Computed values

orthorhombic ordered Hf0.5Ti0.5VO4 [Imm2] (+0.8% (001) biaxial strain) was studied in PET-OMat-S (machine-learned potential), where its strain energy equals 1.568 meV atom⁻¹ and its average in-plane stress (tensile positive) equals 2.720 GPa.